First-principles data

| Formula | Method | Result |
|---|---|---|
| As for Si in the film (site 7, with 5 Ti and 3 Si as neighbours) at a contact of amorphous Ti0.50Si0.50 on Si, sample 11 | r2SCAN (our DFT code, on VASP's structure) | impurity segregation energy from the bulk -0.452 eV; change in electron Schottky barrier height 0.00322 eV |
| In for Si in plane 2 (site 3, with 2 Ti and 3 Si as neighbours) at a contact of amorphous Ti0.50Si0.50 on Si, sample 9 | r2SCAN (VASP, relaxed, spin orbit: False) | impurity segregation energy from the bulk -1.49 eV; change in electron Schottky barrier height 0.150 eV; V_doped − V_undoped 7.73 Å^3 |
| Ge-site Ga impurity in the a-Ti0.62(Si,Ge)0.38 contact layer on Si0.5Ge0.5 (sample 1, site 11, coordination shell: 7 Ti, 1 Si) | PET-MAD (a learned potential, unrelaxed) | impurity segregation energy from the bulk 0.328 eV |